r2SCAN with HSE06's shift predicts that melt-quenched amorphous Si0.85Y0.09Al0.06O1.023N0.601 (remark: a learned potential made the glass) has a calculated Tauc gap of 4.82 eV and a refractive index at 633 nm of 1.722.
r2SCAN with HSE06's shift predicts that amorphous Al60Hf29Y6Sr5 oxide (remark: a learned potential made the glass) has a calculated Tauc gap of 5.80 eV and a refractive index at 633 nm of 1.835.